Calculated properties

Ca3RhIn3Ge2 in P-62m, (10-10) surface, 6.3 Å film | r2SCAN | ⟨dNN⟩: 2.897 Å | film thickness t from the outermost nuclear positions: 5.174 Å | minimum nearest-neighbour distance: 2.830 Å
beryllium monoxide (BeO) in No. 216, (110) surface plane, 13.4 Å slab | r2SCAN | surface formation energy: 1.66 J/m2
SrPd₂Al in No. 59, (010) surface plane, 13.7 Å slab | LDA (remark: doubtful: it includes the strain energy of another functional's geometry) | surface formation energy: 1.32 J/m2
RbLi₂F₃ in No. 139 | HSE06 | theoretical E_gap: 9.31 eV
Co₈Sn in No. 139 | PBEsol | lowest Γ-point phonon frequency excluding acoustic modes (imaginary reported as negative): 121.4 cm-1
alpha-La₂W₂O₉, W-site K (5-fold site), 1/4 substitution | r2SCAN | a-axis length: 7.337 Å | lattice parameter b: 7.541 Å | cell length c: 7.287 Å | average distance from the dopant site to its 5 nearest neighbors: 2.551 Å | change in average atomic volume: 5.763 %
HfTiS2 in Imm2 | HSE06 | theoretical E_gap: 0.00 eV
MgRu₂Ge₂ in No. 127, neutral Ru antisite on the Mg site, cell size N_atoms = 30 | optB88-vdW | density of states within about 0.4 eV of the Fermi energy: 0.460 states/eV per atom
Fe₅O₈ in No. 12, (110) surface plane, 14.3 Å slab | HISS (remark: doubtful: the run may have ended in a false, metastable or unconverged electronic or spin state) | theoretical E_gap: 0.00 eV
gamma-lead tetragermanate, neutral vacancy on the Ge sublattice (site 1 of 3), relative to the pure elements, supercell of 28 atoms | r2SCAN+rVV10 | defect formation energy: 12.09 eV
Y₉In₃N₂ in No. 164 | r2SCAN | density of states within about 0.4 eV of the Fermi energy: 0.699 states/eV per atom
Zr2TiN in P63/mmc, (11-20) surface, 6.3 Å film | r2SCAN+D3(BJ)-ATM+SOC (remark: doubtful: it includes the strain energy of another functional's geometry) | surface formation energy: 2.25 J/m2